Computed values

AlNi$_{7}$Ge$_{2}$ in I4/mmm, No. 139 was studied in BEEF-vdW, where its electronic density of states near the Fermi level (within about 0.2 eV) equals 0.488 states/eV per atom.
Within PBEsol+SOC, Ti3Nb3Pt2 in R32 is found to have an electronic density of states near the Fermi level (within about 0.2 eV) of 0.675 states/eV per atom.